- substitutional Cu at the Ni site 2.1 Å below the Al/Ni-terminated NiAl(110) surface: RPBE on rescaled rev-vdW-DF2 geometries (remark: the same calculation in rev-vdW-DF2 missed its lab check on pure metals) E_f(Cu_Ni) vs. solid Cu and FM bulk Ni 0.75 eV, segregation energy relative to the equivalent site 4.2 Å below the surface (negative if this site is favored) -0.07 eV
- Ni(111) surface step *Ni(acac)2 + *H → *Ni(acac) + *Hacac, Hacac: acetylacetone (enol), acac: acetylacetonate: harmonic transition-state theory on RPBE//rev-vdW-DF2 (remark: close to its periodic image, so may depend on the cell's size; the saddle is only one stage's, and another may be higher; DFT didn't follow the whole path) base-10 logarithm of the per-site forward rate constant in s⁻¹ at 200 °C and unit coverages 7.3, base-10 logarithm of the per-site forward rate constant in s⁻¹ at 300 °C and unit coverages 8.6, base-10 logarithm of the per-site forward rate constant in s⁻¹ at 400 °C and unit coverages 9.5, log10 of the reverse rate constant in s⁻¹ at 300 °C, per site at unit coverages 2.3
- Ta2AlC [P63/mmc], interstitial H, another low site, H next to 3 Ta and 3 Al and 1 C, 2.09 Å from the nearest ideal Ta site: r²SCAN+rVV10 on rescaled r²SCAN geometries (remark: not checked against measurements) energy above the r2SCAN ground-state configuration (H coordinated by 3 Al and 2 Ta, ZPE not included) 0.00 eV
- second transition state in the aqueous cleavage of the Si-C bond of Si(OH)3-CH2NH2 (a cluster model of a low-k film, as made or after a plasma) by acid hydrolysis with H3O⁺, 3 further explicit waters, etchant at 1 mol/L, associative path; at this point: Si-C breaks and 2 H transfers: ωB97M-V/SMD//B3LYP-D4 Wiberg bond index (WBI) for the Si-C bond to the departing group 0.17, IAO net charge q(Si) of the central atom 1.90 e, charge of the departing C atom in the intrinsic atomic orbital basis -0.68 e
- a-InGaO (In:Ga = 1:5), O vacancy holding one H (charge 0; as H on metal; the missing O was bonded to 1 In and 2 Ga; nearest metals Ga at 1.9 Å, In at 2.1 Å, Ga at 2.1 Å, Ga at 3.1 Å and Ga at 3.6 Å): LAK on r²SCAN geometries (remark: not checked against measurements; a learned potential made the glass; this form is never the stable one in HSE06) second-moment width √M2 of the full In, Ga and H ESR hyperfine envelope 182.7 mT, square root of the second central moment of the full EPR spectrum due to In, Ga and H hyperfine interactions without the nucleus contributing most 94.5 mT, unpaired-spin participation ratio relative to the cell size (about 180 atoms) 0.040
- IrH(PF3)3* dissociation to Ir(PF3)3* + H* at the (111) surface of iridium: r²SCAN+rVV10//rev-vdW-DF2 (remark: this method puts whole depositions too far uphill) ΔEr (each adsorbed species calculated separately) -0.26 eV
- reaction of the SiO2 model cluster Si(OH)3-OSiH3 with OH⁻ and N(CH3)4⁺ in water that breaks the Si–O bond, 3 extra explicit H2O, [preassociated etchant] = 1 M, associative mechanism: PBE0-D3(BJ)/SMD//B3LYP-D4 (remark: this method missed its lab check) Gibbs free energy of association of the separated reactants into the reactant complex at 25 °C -25.2 kJ mol⁻¹, ΔG‡(TS1) vs. separated reactants (Si–O formation, 25 °C) 34.1 kJ mol⁻¹, Gibbs energy of the addition intermediate at 25 °C measured from the isolated reactants 7.7 kJ mol⁻¹, G_rel(TS2) at 25 °C (Si–O bond rupture, isolated reactants = 0) 26.5 kJ mol⁻¹, product-complex free energy at 25 °C, referenced to the free reactants -29.1 kJ mol⁻¹
- CHOH on Rh(111) with 3.0 preadsorbed CH2CHCH2 per nm², surface cell area 1.01 nm²: r²SCAN+rVV10//rev-vdW-DF2 (remark: the same calculation in rev-vdW-DF2 missed its lab check on clean surfaces; the slab's lower magnetic state isn't used) formation energy relative to CH4(g), H2O(g) and H2(g) 1.36 eV, adsorption energy penalty vs. the clean surface (positive = weaker binding) 0.09 eV